First-principles data

According to DFT-LDA, the (11-20) surface of Zn2AsBr (R3m) (6.1 Å film) has a ⟨dNN⟩ of 2.357 angstrom, a slab thickness between the outermost nuclei of 4.651 angstrom and a shortest interatomic distance of 2.299 angstrom. According to DFT (PBEsol), the (100) surface plane of SrPtGe₃ (No. 107) (d_slab = 9.0 Å) has a ⟨dNN⟩ of 2.630 angstrom, a slab thickness between the outermost nuclei of 7.035 angstrom and a shortest interatomic distance of 2.425 angstrom. According to DFT (PBE), the (110) surface plane of zinc-blende CdSe (No. 216) (d_slab = 13.2 Å) has a ⟨dNN⟩ of 2.643 angstrom, a slab thickness between the outermost nuclei of 11.35 angstrom and a shortest interatomic distance of 2.618 angstrom. According to DFT (PBEsol), the (112̄0) surface plane of ordered Cd₀.₅Zn₀.₅O (No. 160) (d_slab = 5.0 Å) has a ⟨dNN⟩ of 1.944 angstrom, a slab thickness between the outermost nuclei of 3.618 angstrom and a shortest interatomic distance of 1.849 angstrom. At the DFT (PBEsol) level, the (100) surface plane of WTiO₄ (No. 51) (d_slab = 7.9 Å) shows a ⟨dNN⟩ of 1.863 angstrom, a slab thickness between the outermost nuclei of 6.965 angstrom and a shortest interatomic distance of 1.779 angstrom. At the DFT (PBEsol) level, the (010) surface of Ni2GeSi (Pmc21) (5.6 Å film) shows a ⟨dNN⟩ of 2.258 angstrom, a slab thickness between the outermost nuclei of 4.075 angstrom and a shortest interatomic distance of 2.221 angstrom. At the DFT (PBE) level, the (110) surface of Mn3Si (Fm-3m) (8.0 Å film) shows a ⟨dNN⟩ of 2.424 angstrom, a slab thickness between the outermost nuclei of 6.078 angstrom and a shortest interatomic distance of 2.402 angstrom. At the DFT (PBEsol) level, the (010) surface of CaSn (Cmcm) (17.2 Å film) shows a ⟨dNN⟩ of 3.078 angstrom, a slab thickness between the outermost nuclei of 14.28 angstrom and a shortest interatomic distance of 2.917 angstrom. According to PBE+D3(BJ), a sheet of Ti2Sn3S10 (C2/m) (1 layer) has a ⟨dNN⟩ of 2.470 angstrom, a thickness between the outermost atoms of 3.030 angstrom, a lattice parameter a of 3.557 angstrom and a b-axis length of 30.95 angstrom. At the DFT (PBEsol) level, the (001) surface of ZrO2 (Pnma) (9.7 Å film) shows a ⟨dNN⟩ of 1.990 angstrom, a slab thickness between the outermost nuclei of 8.168 angstrom and a shortest interatomic distance of 1.938 angstrom. According to r2SCAN meta-GGA, the (010) surface plane of HfSnO₄ (No. 30) (d_slab = 7.3 Å) has a ⟨dNN⟩ of 1.993 angstrom, a slab thickness between the outermost nuclei of 7.027 angstrom and a shortest interatomic distance of 1.922 angstrom. According to DFT (PBE), the (10-10) surface of nickeline (NiAs) (P63/mmc) (9.5 Å film) has a ⟨dNN⟩ of 2.397 angstrom, a slab thickness between the outermost nuclei of 8.103 angstrom and a shortest interatomic distance of 2.380 angstrom. At the DFT (PBE) level, the (0001) surface plane of hcp Ag (d_slab = 9.6 Å) shows a ⟨dNN⟩ of 2.916 angstrom, a slab thickness between the outermost nuclei of 7.120 angstrom and a shortest interatomic distance of 2.909 angstrom. At the DFT (PBEsol) level, the (110) surface of zircon-type ScPO4 (I41/amd) (9.3 Å film) shows a ⟨dNN⟩ of 1.644 angstrom, a slab thickness between the outermost nuclei of 8.795 angstrom and a shortest interatomic distance of 1.540 angstrom. According to DFT (PBE), the (110) surface of Pd (Fm-3m) (12.5 Å film) has a ⟨dNN⟩ of 2.737 angstrom, a slab thickness between the outermost nuclei of 10.98 angstrom and a shortest interatomic distance of 2.710 angstrom. At the rev-vdW-DF2 level, a 2D sheet of PbSe (No. 63) (2L) shows a ⟨dNN⟩ of 2.835 angstrom, a thickness between the outermost atoms of 8.843 angstrom and an avg. interlayer spacing of 6.000 angstrom.